{"compound": "CH₃C(C)CHC on O/Ru(0001) at an O precoverage of 11.8 atoms/nm²", "system": "cell cross-section 1.02 nm^2", "method": "RPBE//rev-vdW-DF2", "remark": "the same calculation in rev-vdW-DF2 missed its lab check on clean surfaces", "formation energy (against CH4(g) and H2(g)) [eV]": 7.54, "change in adsorption energy from the clean surface (positive if weaker) [eV]": 2.06}
{"compound": "MoCp2 adsorbed on Mo(111)", "method": "rev-vdW-DF2", "remark": "this method missed its lab check", "formation energy (against Mo(s), CH4(g) and H2(g)) [eV]": 7.55}
{"compound": "substitutional nitrogen impurity (N_O) in amorphous InGaZnO₄", "system": "O site, original bond lengths 1.96 Å (Zn), 2.03 Å (In), 2.08 Å (In), Fermi energy at the CBM, relative to ½N₂ and ½O₂", "method": "HSE", "remark": "a learned potential made the glass; not checked against measurements, and a related check on crystals missed; a single hole may be bound too weakly; one site in one model", "formation energy (charge 0) [eV]": 4.37}
{"compound": "hydrogen adatom on CH₃-precovered rhodium (111) (7.9 × 10¹⁴ CH₃ per cm²)", "system": "cell cross-section 1.01 nm^2", "method": "r2SCAN+rVV10//rev-vdW-DF2", "remark": "the same calculation in rev-vdW-DF2 missed its lab check on clean surfaces; the search may have missed a lower arrangement of the layer; the slab's lower magnetic state isn't used", "formation energy (against H2(g)) [eV]": -0.26, "change in adsorption energy from the clean surface (positive if weaker) [eV]": 0.37}
{"compound": "IrO(CH2CHCHCH2) adsorbed on Ir(211)", "method": "r2SCAN+rVV10//rev-vdW-DF2", "remark": "the same calculation in rev-vdW-DF2 missed its lab check", "formation energy (against Ir(s), CH4(g), H2O(g) and H2(g)) [eV]": 2.56}